When an O atom (bonded to 1 In, 1 Ga and 1 Zn; to 2 In, 1 Ga and 1 Zn without the defect; 3.47 Å from the defect) at an O vacancy holding two H (charge 0; as two H on metals; the missing O was bonded to 3 In and 1 Ga; nearest metals Ga at 1.9 Å, In at 2.3 Å, In at 2.4 Å, In at 2.8 Å and Zn at 3.3 Å) in low-density a-InGaZnO4 (ρ = 5.53 g/cm³) is calculated with DFT-r2SCAN (remark: such values missed their lab check; a learned potential made the glass; includes a lasting rearrangement of the glass), the C_Q (e²qQ/h) of ¹⁷O is 3.51 MHz and the quadrupolar asymmetry is 0.67.
We ran DFT-r2SCAN on an O atom (bonded to 2 In and 2 Zn; 3.50 Å from the defect) at interstitial H (charge -1; as a hydroxyl; nearest metals Zn at 2.3 Å, Zn at 2.4 Å, In at 2.8 Å, Zn at 3.0 Å and In at 3.0 Å) in amorphous oxide of In and Zn in the atomic ratio 1:2 (remark: such values missed their lab check; a learned potential made the glass; it may ionize in a larger cell; metals trap two of the electrons, and in HSE06 such forms are almost never as stable as charge +1; the sign means little, as η is near 1) and found that its C_Q (e²qQ/h) of ¹⁷O is 2.27 MHz and its quadrupolar asymmetry is 0.93.
We ran DFT-r2SCAN on an O atom (bonded to 1 In, 1 Ga and 2 Zn; 3.85 Å from the defect) at an O vacancy with one H 3.4 Å away (charge -1; as H on metal; the missing O was bonded to 1 Ga and 3 Zn; the metals nearest to the vacant site are Zn at 1.5 Å, Ga at 1.6 Å, Zn at 2.8 Å, Zn at 3.3 Å and Zn at 3.4 Å) in amorphous In-Ga-Zn-O (In:Ga:Zn = 1:1:2) (remark: such values missed their lab check; a learned potential made the glass; metals trap two of the electrons, and in HSE06 such forms are almost never as stable as charge +1) and found that its C_Q (e²qQ/h) of ¹⁷O is -3.33 MHz and its quadrupolar asymmetry is 0.55.
When an O atom (bonded to 1 Ga and 2 Zn; 3.72 Å from the defect) at an O vacancy (charge 0; the missing O was bonded to 1 In and 3 Zn; nearest metals In at 1.8 Å, Zn at 1.9 Å, Zn at 2.1 Å, Zn at 2.7 Å and Zn at 3.7 Å) in amorphous In-Ga-Zn oxide (In:Ga:Zn = 5:1:6) is calculated with LAK on r2SCAN geometries (remark: such values missed their lab check; a learned potential made the glass), the C_Q (e²qQ/h) of ¹⁷O is 3.57 MHz.